Computed values

r2SCAN+rVV10 run on TaOI2Br in C2/m finished: d_NN(Ta–O) = 1.93 Å, d_NN(Ta–Br) = 2.44 Å, d_NN(Ta–I) = 2.66 Å